Calculations on TlBiSeTe (11-20) (R3m) (t$_{film}$ = 6.6 Å) with optB88-vdW (remark: doubtful: it includes the strain energy of another functional's geometry) yield a specific surface energy of 0.6 J/m^2.

In the lab, Nb (Im-3m) shows a mean surface energy of 2.1 J/m² (high temperature, printed temperature unit doubtful). Calculations on bcc Nb (001) (t$_{film}$ = 4.9 Å) with r2SCAN+SOC yield a specific surface energy of 2.3 J/m^2.